First-principles data

With M08-SO, we obtain for RaSrBr4 (R-3m) (biaxial ε∥ = +3%, (0001) plane) a calculated direct band gap of 6.587 eV.

With HSE06 hybrid DFT, we obtain for RuPtO4 (Cmmm) (pressurized to 6 GPa) (remark: doubtful: the run may have ended in a false, metastable or unconverged electronic or spin state) a density of states N(E) averaged over approximately EF ± 0.2 eV of 0.220 states/eV per atom.

Calculations on SiP (P-3m1) with r2SCAN+rVV10 yield an a-axis length of 3.530 Å, a lattice constant c of 7.685 Å, a crystallographic density Dx of 2.365 g cm⁻³ and an average nearest-neighbor distance ⟨dNN⟩ of 2.264 Å. In experiments on SiP (Cmc21), the density is 2.4 g/cm³ (powder).

Calculations on Zr2Ag3 (P4/nmm) (biaxial ε∥ = +2%, (100) plane) with DFT-LDA yield a density of states N(E) averaged over approximately EF ± 0.2 eV of 0.606 states/eV per atom.

With r2SCAN meta-GGA, we obtain for Nb4Rh4Ga2BiSb (I-4) a calculated direct band gap of 0.592 eV.

Calculations on Ba2IrCu (R3m) (biaxial ε∥ = -1.5%, (0001) plane) with r2SCAN meta-GGA yield a density of states N(E) averaged over approximately EF ± 0.2 eV of 0.533 states/eV per atom, a strain energy of 4.922 meV/atom and an avg. in-plane stress (+ = tension) of -1.524 GPa.

Calculations on Li6InSn (P-6m2) (keeping the Mg6InSn lattice) with HSE12s yield a calculated VBM–CBM gap of 0.00 eV.

With optB86b-vdW, we obtain for Pd4InGaAl4 (C2/m) (-3% uniaxial strain along [001]) a calculated VBM–CBM gap of 0.00 eV.